ordered Ge₀.₅Si₀.₅O₂ (P2₁), +3% uniaxial strain parallel to [100] | PBE+D3 | hole conductivity effective mass (directional harmonic mean): 2.859 m_e
PbGeSiO₆ (P2) | DFT (PBE) | hole conductivity effective mass (directional harmonic mean): 3.104 m_e
ordered W₀.₅Mo₀.₅S₂ (Pm), +1.5% (001) biaxial strain | DFT-LDA | hole conductivity effective mass (directional harmonic mean): 0.607 m_e
ordered In₀.₅Sc₀.₅N (R3m) | DFT (PBE) | hole conductivity effective mass (directional harmonic mean): 0.438 m_e | Hill-averaged shear modulus G_H: 47.91 GPa | Young's modulus (Voigt–Reuss–Hill average): 128.1 GPa | elastic stiffness c11: 215.6 GPa | elastic stiffness c12: 100.5 GPa